DFT results

According to PBEsol, W3Ru (Fm-3m) (remark: without LO-TO splitting) has a top optical phonon of 188 cm⁻¹.
According to PET-OMat-S (machine-learned potential), TaCr$_2$Mn (#216) (biaxially strained by +2.4% in the (111) plane) (remark: without LO-TO splitting) has a top optical phonon of 273 cm⁻¹.